First-principles data

Q: What does DFT-HSE06 give for the Cu2P (1 1 1) surface [Fm-3m] (12.5 Å thick)?
A: The computed band gap is 0.0 eV.

Task: estimate the GAM result for CaCu3Si4O12 [Im-3].
Answer: net moment 0.1 μB/atom

Task: estimate the DFT-PBEsol result for the beta-SrCN2 (11-20) surface (3.9 Å thick).
Answer: electron affinity 1.8 eV

Q: What does DFT-r2SCAN give for In3Ga3N3PAs2 [P1]?
A: The mean distance from Ga to its nearest neighbour is 2.053 Å.